First-principles data

ScGa2AlO6 (space group R3), +2.4% uniaxial strain along [0001], other dimensions held / PBEsol / directionally averaged hole effective mass (harmonic mean): 2.089 m0 / energy relative to the unstrained structure: 5.088 meV/atom / longitudinal stress in uniaxial tension (+) or compression (−): 7.301 GPa
CsCl-type thallium iodide (space group No. 221) / PBEsol (remark: doubtful) / directionally averaged hole effective mass (harmonic mean): 0.509 m0
Cs3TiF7 (space group No. 127), biaxial ε_∥ = +2.4%, (001) plane / PBE (remark: doubtful) / directionally averaged hole effective mass (harmonic mean): 3.352 m0
ordered CdS0.2Se0.8 (space group No. 160), ε_biax = +3% in the (001) plane, all other strains zero / rSCAN / directionally averaged hole effective mass (harmonic mean): 0.275 m0 / energy relative to the unstrained structure: 17.95 meV/atom / ⟨σ_∥⟩ (tension positive): 3.206 GPa